First-principles data

clean Al(111) surface after uptake of 1.2 I atoms/nm², 0.83 nm^2 surface supercell
functional: r2SCAN+rVV10
remark: from a provisional projection
average I–Al ICOHP of added I bonded to 2 Al: -2.28 eV
mean ICOBI per I–Al bond, added I with 2 Al neighbours: 0.40